Within r2SCAN meta-GGA, a neutral palladium vacancy (V(Pd)) in PdCs3H5 (space group P4/mbm) (supercell of 36 atoms) is found to have an avg. 1NN radial relaxation around the defect (+ outward, − inward) of -0.543 Å and a largest displacement magnitude among host-lattice atoms of 0.735 Å.
Within r2SCAN meta-GGA, a neutral yttrium vacancy (Vac(Y)) in VY6O12 (space group R-3) (supercell of 38 atoms) is found to have an avg. 1NN radial relaxation around the defect (+ outward, − inward) of 0.067 Å and a largest displacement magnitude among host-lattice atoms of 0.391 Å.
A neutral silver vacancy (V(Ag)) (site 3 of 3) in Al5Ag3 (space group P4mm) (supercell of 32 atoms) was studied in r2SCAN meta-GGA, where its avg. 1NN radial relaxation around the defect (+ outward, − inward) equals -0.035 Å and its largest displacement magnitude among host-lattice atoms equals 0.077 Å.
Within r2SCAN meta-GGA, a neutral arsenic vacancy (V(As)) in In2CuAsTe2 (space group I-4m2) (supercell of 30 atoms) is found to have an avg. 1NN radial relaxation around the defect (+ outward, − inward) of -0.375 Å and a largest displacement magnitude among host-lattice atoms of 0.376 Å.
Within r2SCAN meta-GGA, a neutral phosphorus vacancy (V(P)) in Bi2Pt7CaP2 (space group I4/mmm) (supercell of 24 atoms) is found to have an avg. 1NN radial relaxation around the defect (+ outward, − inward) of -0.356 Å and a largest displacement magnitude among host-lattice atoms of 0.996 Å.
A neutral zinc-on-sulfur antisite (Zn(S)) (next to 1 Cd and 3 Zn) in ordered Cd0.25Zn0.75S0.5Te0.5 (space group Pm) (supercell of 32 atoms) was studied in r2SCAN meta-GGA, where its avg. 1NN radial relaxation around the defect (+ outward, − inward) equals 0.069 Å and its largest displacement magnitude among host-lattice atoms equals 0.647 Å.
Within r2SCAN meta-GGA, a neutral lead vacancy (V(Pb)) in PbPdF6 (space group R-3m) (supercell of 32 atoms) is found to have an avg. 1NN radial relaxation around the defect (+ outward, − inward) of 0.118 Å and a largest displacement magnitude among host-lattice atoms of 0.198 Å.
A neutral As vacancy (site 1 of 2) in In2Al2PAs3 (space group Amm2) (32-atom cell) was studied in r2SCAN meta-GGA, where its avg. 1NN radial relaxation around the defect (+ outward, − inward) equals -0.126 Å and its largest displacement magnitude among host-lattice atoms equals 0.535 Å.
Within r2SCAN meta-GGA, a neutral rhodium-on-aluminum antisite (Rh(Al)) in AlRh3Ca2 (space group R-3m) (supercell of 24 atoms) is found to have an avg. 1NN radial relaxation around the defect (+ outward, − inward) of 0.048 Å and a largest displacement magnitude among host-lattice atoms of 0.057 Å.
A neutral hafnium vacancy (V(Hf)) (14-fold site) in InRh4Hf3 (space group R-3m) (supercell of 32 atoms) was studied in r2SCAN meta-GGA, where its avg. 1NN radial relaxation around the defect (+ outward, − inward) equals 0.001 Å and its largest displacement magnitude among host-lattice atoms equals 0.165 Å.
A neutral nitrogen vacancy (V(N)) in H2HgNCl (space group Pmma) (supercell of 40 atoms) was studied in rVV10, where its avg. 1NN radial relaxation around the defect (+ outward, − inward) equals -0.116 Å and its largest displacement magnitude among host-lattice atoms equals 0.597 Å.
Within r2SCAN meta-GGA, a neutral yttrium-on-gold antisite (Y(Au)) in AuYBa2O6 (space group Fm-3m) (supercell of 40 atoms) is found to have an avg. 1NN radial relaxation around the defect (+ outward, − inward) of 0.121 Å and a largest displacement magnitude among host-lattice atoms of 0.409 Å.